Simulation summary

* SrSn2Te3 (No. 164): DFT (LDA) formation energy -0.8 eV/atom
* Ca2Ir3Pb (No. 166): DFT (PBEsol) formation energy -0.2 eV/atom
* ordered Sn0.2Ge0.8S0.2Se0.8 (No. 160): DFT (LDA) (remark: doubtful: it includes the strain energy of another functional's geometry) formation energy -0.3 eV/atom
* CaZnCdSO6 (R3): DFT (r2SCAN) formation energy -1.6 eV/atom
* Y3SbO6 (No. 148): AM05 (remark: doubtful: it includes the strain energy of another functional's geometry) formation energy -2.9 eV/atom
* Ca2ZnO3 (No. 164): DFT (PBEsol) formation energy -2.5 eV/atom
* Rb2SiH5F (No. 107): DFT (LDA) formation energy -0.8 eV/atom
* WPt5 (No. 189): AM05 (remark: doubtful: it includes the strain energy of another functional's geometry) formation energy -0.2 eV/atom
* Lu6Ga2N (No. 225): DFT (PBEsol) formation energy -0.6 eV/atom
* Ba2SrIrS6 (No. 225): DFT (LDA) (remark: doubtful: it includes the strain energy of another functional's geometry) formation energy -1.2 eV/atom
* Nb6ON5 (No. 139): DFT (r2SCAN) formation energy -1.0 eV/atom
* Cu2CrGeSe4 (I-42m): PET-OMat-S (machine-learned potential) formation energy -0.2 eV/atom
* Sc4GaC2Pb (P-6m2): hybrid DFT (HSE06) formation energy -0.7 eV/atom
* PtVMoSe6 (No. 8): OFR2 (remark: doubtful: it includes the strain energy of another functional's geometry) formation energy -0.6 eV/atom
* TiAg3 (P4/nmm): DFT (r2SCAN) formation energy 0.0 eV/atom
* MoW2Ge (No. 40): DFT (LDA) (remark: doubtful: it includes the strain energy of another functional's geometry) formation energy 0.0 eV/atom
* BaPbTa2O6 (No. 123): r2SCAN+rVV10 formation energy -2.8 eV/atom
* CoNi5Cu10 (Cmmm): DFT (PBEsol) formation energy 0.1 eV/atom
* Cd3Pb2Se4Te (No. 160): PET-OMAD-S+D3(BJ) (machine-learned potential) formation energy -0.3 eV/atom
* LaRuAl (C2/m): hybrid DFT (HSE06) formation energy -0.5 eV/atom
* Ca2AsH (P4/nmm): hybrid DFT (HSE06) formation energy -1.0 eV/atom
* Ga4Se3S (Cm), Cm order with 44% unlike pairs: PET-OMat-S+D3(BJ) (machine-learned potential) formation energy -0.6 eV/atom
* FePdAs (No. 129): revTPSS (remark: doubtful: it includes the strain energy of another functional's geometry) formation energy -0.2 eV/atom
* TiSnPt3Se10 (No. 156): PET-OMat-S (machine-learned potential) (remark: doubtful: it includes the strain energy of another functional's geometry) formation energy -0.5 eV/atom